## CdBi2PbO6 (cadmium bismuth lead oxide) (R3, No. 146), P_O (site 1 of 2), 1 in 24
DFT-LDA results
net spin magnetization integrated over the cell: 1 μB
maximum local spin moment: 0.549 μB

## Sr3Ba12P2Te13 (Fmm2, No. 42), close pair
r2SCAN+D4 results
net spin magnetization integrated over the cell: 2 μB
maximum local spin moment: 0.740 μB

## KNaMg2P2 (potassium sodium magnesium phosphide) (P4mm, No. 99), V_Mg^{0}, 24-atom cell
r2SCAN meta-GGA results
remark: doubtful: the moment doesn't fit the electron count, so bands are partly filled on this k-mesh
net spin magnetization integrated over the cell: 1.128 μB
maximum local spin moment: 0.233 μB

## Sr4IrO6 (R-3c), Rh substituting for Ir, 1 in 4
DFT (PBEsol) results
net spin magnetization integrated over the cell: 3.998 μB
maximum local spin moment: 0.597 μB

## Cs3CuF6 (P-1), neutral Cs vacancy (8-fold site), 30-atom cell
r2SCAN+D4 results
net spin magnetization integrated over the cell: 5 μB
maximum local spin moment: 1.113 μB

## In7Te10 (indium telluride) (R32, No. 155), Al_Te (site 3 of 5), 1 in 20
DFT (PBEsol) results
net spin magnetization integrated over the cell: 1 μB
maximum local spin moment: 0.264 μB

## K2N2O5 (P1, No. 1), V_K^{0} (6-fold site), 54-atom cell
DFT-LDA results
net spin magnetization integrated over the cell: 1 μB
maximum local spin moment: 0.106 μB

## MgZn7O8 (magnesium zinc oxide) (I-42m, No. 121), P_O (next to 4 Zn), 1 in 16
vdW-DF-C09 results
remark: doubtful
net spin magnetization integrated over the cell: 0.333 μB
maximum local spin moment: 0.149 μB

## NaKTeBr6 (P312, No. 149), Br_i^{0}, 27-atom cell
DFT-LDA results
net spin magnetization integrated over the cell: 1 μB
maximum local spin moment: 0.342 μB

## CrI3 (P-31m), neutral H interstitial, 24-atom cell
r2SCAN+D3(BJ) results
net spin magnetization integrated over the cell: 19 μB
maximum local spin moment: 3.360 μB

## MgMoO4 (magnesium molybdenum oxide) (C2/c, No. 15), N_O (2-fold site), 1 in 24
r2SCAN meta-GGA results
net spin magnetization integrated over the cell: 1 μB
maximum local spin moment: 0.594 μB

## BaB2GeO6 (R-3, No. 148), P_O, 1 in 24
r2SCAN meta-GGA results
net spin magnetization integrated over the cell: 1 μB
maximum local spin moment: 0.307 μB

## La3YSc2O9 (lanthanum yttrium scandium oxide) (Cm, No. 8), N_O (site 3 of 9), 1 in 27
r2SCAN+D3(BJ) results
net spin magnetization integrated over the cell: 1 μB
maximum local spin moment: 0.705 μB

## PtAuCuIn (I-4m2), Fe substituting for Pt, 1 in 8
DFT (PBEsol) results
remark: doubtful
net spin magnetization integrated over the cell: 2.194 μB

## NaAgV2O4F4 (P2/c), Zn substituting for Ag, 1 in 4
DFT (PBEsol) results
net spin magnetization integrated over the cell: 1 μB
maximum local spin moment: 0.250 μB

## Te4O9 (R-3, No. 148), Cu_Te (6-fold site), 1 in 8
r2SCAN+rVV10 results
remark: doubtful: the moment doesn't fit the electron count, so bands are partly filled on this k-mesh
net spin magnetization integrated over the cell: 0.556 μB
maximum local spin moment: 0.048 μB